DFT-LDA run on trigonal Ti2S3Se (space group P3m1), -2.4% biaxial strain in the (0001) plane, other dimensions held finished: density of electronic states g(E) within roughly 0.2 eV on either side of the Fermi level = 0.305 states/eV per atom
r²SCAN run on trigonal Al4N3P (space group P3m1) finished: density of electronic states g(E) within roughly 0.2 eV on either side of the Fermi level = 0.035 states/eV per atom
DFT-LDA run on HgSnSe2 (space group R-3m) finished: density of electronic states g(E) within roughly 0.2 eV on either side of the Fermi level = 0.395 states/eV per atom, mean Fermi speed = 6.408 10⁵ m/s
GGA-PBE run on orthorhombic CrGaF5 (space group Immm) finished: density of electronic states g(E) within roughly 0.2 eV on either side of the Fermi level = 0.157 states/eV per atom, spin polarisation near the Fermi level = 100 %, largest local spin magnetic moment μ_spin = 3.711 μ_B
GGA-PBEsol run on LaYTe6, sheet finished: density of electronic states g(E) within roughly 0.2 eV on either side of the Fermi level = 0.240 states/eV per atom
GGA-PBE run on rock salt zirconium(IV) carbide finished: density of electronic states g(E) within roughly 0.2 eV on either side of the Fermi level = 0.153 states/eV per atom, mean Fermi speed = 5.581 10⁵ m/s
PW91 run on orthorhombic TiMoN (space group Imma), -1% uniaxial strain along [010] finished: density of electronic states g(E) within roughly 0.2 eV on either side of the Fermi level = 0.612 states/eV per atom
SCAN run on η-AuSn4 (space group Ccce) (remark: doubtful) finished: density of electronic states g(E) within roughly 0.2 eV on either side of the Fermi level = 0.434 states/eV per atom